Simulation summary

r2SCAN+rVV10 predicts that In4GeSb2Te (#121) (at 300 K) has an a-axis lattice thermal conductivity of a single 100 nm grain of 3.0 W m⁻¹ K⁻¹, a lattice thermal conductivity κL of an individual 100 nm crystallite along the b axis of 3.0 W m⁻¹ K⁻¹ and a c-axis κph within one 100 nm crystallite of 2.6 W m⁻¹ K⁻¹. r²SCAN gives PtP2 (Pnnm) (at 600 K) an a-axis lattice thermal conductivity of a single 100 nm grain of 13 W m⁻¹ K⁻¹, a lattice thermal conductivity κL of an individual 100 nm crystallite along the b axis of 15 W m⁻¹ K⁻¹ and a c-axis κph within one 100 nm crystallite of 21 W m⁻¹ K⁻¹. r²SCAN predicts that RbFe2S3 (#63) (at 600 K) has an a-axis lattice thermal conductivity of a single 100 nm grain of 0.30 W m⁻¹ K⁻¹, a lattice thermal conductivity κL of an individual 100 nm crystallite along the b axis of 0.21 W m⁻¹ K⁻¹ and a c-axis κph within one 100 nm crystallite of 1.6 W m⁻¹ K⁻¹. r2SCAN+U gives MnRuO4 (#109) (at 600 K) an a-axis lattice thermal conductivity of a single 100 nm grain of 7.9 W m⁻¹ K⁻¹, a lattice thermal conductivity κL of an individual 100 nm crystallite along the b axis of 7.9 W m⁻¹ K⁻¹ and a c-axis κph within one 100 nm crystallite of 11 W m⁻¹ K⁻¹.